DFT-PBEsol gives ZnSiCS (P3m1, trigonal) (on the lattice of CdSiCS) an average distance from each atom to its closest neighbor of 2.128 Å and a mean first-shell distance at the Zn site of 2.185 Å.

PBE+D3(BJ) predicts that W4SSe7 (Pm, monoclinic) (+1% biaxial strain in the (001) plane, other dimensions held) has an average distance from each atom to its closest neighbor of 2.510 Å, a shortest bond length from W to its first coordination sphere of 2.417 Å and a distance from tungsten to the furthest atom in its first coordination sphere of 2.551 Å.

DFT-PBE gives a two-dimensional structure of La2OSe2 an average distance from each atom to its closest neighbor of 2.657 Å, a vertical height h between the lowest and highest atoms of 12.70 Å, a lattice parameter along the a axis of 4.152 Å and a mean first-shell distance at the La site of 2.716 Å.

DFT-PBEsol gives Al6C5 (aluminum carbide) (C2/m, monoclinic) (on the lattice of Hf6C5) an average distance from each atom to its closest neighbor of 2.019 Å and an average Al-site bond length (5 nearest neighbors) of 2.269 Å.

DFT-PBEsol predicts that SnSi4C3Ge2 (P3m1) (remark: doubtful: the k-mesh, or the interpolation on it, may be too coarse) has an average distance from each atom to its closest neighbor of 2.118 Å.

DFT-PBE predicts that Y2Sc3N5 (yttrium scandium nitride) (C2/m, monoclinic) (+1.2% shear strain between [001] and [010]) has an average distance from each atom to its closest neighbor of 2.262 Å, a shortest bond length from Y to its first coordination sphere of 2.335 Å and a distance from yttrium to the furthest atom in its first coordination sphere of 2.451 Å.

PBE+D3(BJ) predicts that Al4SeS3 (P3m1, trigonal) (on the lattice of Ga4SeS3) has an average distance from each atom to its closest neighbor of 2.356 Å and an average Al-site bond length (4 nearest neighbors) of 2.406 Å.

DFT-PBE gives HfZrO4 (P-4m2) (on the lattice of HfTiO4) an average distance from each atom to its closest neighbor of 2.048 Å and an average Zr-site bond length (4 nearest neighbors) of 2.054 Å.

DFT-PBEsol predicts that GeSi5N8 (Pm, monoclinic) (+1.6% biaxial strain in the (001) plane, other dimensions held) has an average distance from each atom to its closest neighbor of 1.756 Å, a shortest bond length from Si to its first coordination sphere of 1.731 Å and a distance from silicon to the furthest atom in its first coordination sphere of 1.780 Å.

PBE+D3(BJ) predicts that HfTaS3Se (P3m1) (-2.25% uniaxial strain along [1-100], other dimensions held) has an average distance from each atom to its closest neighbor of 2.508 Å, a shortest bond length from Hf to its first coordination sphere of 2.503 Å and a distance from hafnium to the furthest atom in its first coordination sphere of 2.518 Å.

PBE+D3(BJ) predicts that WTaS2Se2 (P-6m2) (+1.12% shear strain between [11-20] and [0001]) has an average distance from each atom to its closest neighbor of 2.501 Å, a shortest bond length from S to its first coordination sphere of 2.436 Å and a distance from sulfur to the furthest atom in its first coordination sphere of 2.437 Å.

DFT-PBE predicts that the Co-Ni-Cu compound CoNiCu2 (P3m1, trigonal) (-3% biaxial strain in the (0001) plane, other dimensions held) has an average distance from each atom to its closest neighbor of 2.439 Å, a shortest bond length from Ni to its first coordination sphere of 2.439 Å and a distance from nickel to the furthest atom in its first coordination sphere of 2.530 Å.